First-principles data

- monoclinic NbSe5Ta [P2/m, #10]: PBEsol mean Ta–neighbor distance (5 nearest neighbors) 2.477 Å
- WMoP3As [Cm]: r2SCAN density of electronic states g(E) within roughly 0.4 eV on either side of the Fermi level 0.167 states/eV per atom
- Sc2OSeTe [R3m], (11-20) surface, 3.7 Å film: PBE CBM depth below vacuum 4.14 eV
- orthorhombic CoIrNiSi6 [Imm2, #44]: PBE density of electronic states g(E) within roughly 0.2 eV on either side of the Fermi level 0.263 states/eV per atom
- CaAl2Si2-type BaCd2As2 [P-3m1], (10-11) surface, 13.9 Å film: LDA ionization potential 4.42 eV
- orthorhombic KNiO2Rb [Cmcm, #63]: PBE+U (remark: doubtful: it includes the strain energy of another functional's geometry) enthalpy of mixing ΔH_mix from the I4/mmm end members Rb2NiO2 and K2NiO2 6.403 meV per atom
- (110)-oriented tetragonal CoFe2Rh surface [P4/mmm, #123], 8.2-Å-thick slab: PBEsol work function φ 4.92 eV
- Si2W, (110) thin film, approx. thickness 9 Å, Ta instead of the outermost W: LDA density of electronic states g(E) within roughly 0.2 eV on either side of the Fermi level 0.661 states/eV per atom
- monoclinic Cu6Ni [C2/m, #12]: WC (remark: doubtful: it includes the strain energy of another functional's geometry) heat of formation 0.01 eV per atom
- boehmite (AlHO2) [Cmc21, #36], 2D sheet, 3-layer-thick film: PBE+D3(BJ) CBM depth below vacuum 1.23 eV
- YZrCl2 [R3m]: LDA heat of formation -1.56 eV per atom
- (10-10)-oriented hexagonal Br3CsZr surface [P63/mmc, #194], 13.8-Å-thick slab: WC (remark: doubtful: it includes the strain energy of another functional's geometry) surface energy per unit area 0.11 J/m²